We ran r2SCAN on Cs2LiVO4 [Cmc21] and found that its hole Fröhlich coupling constant is 13.9 and its average longitudinal optical (LO) phonon energy is 32 meV.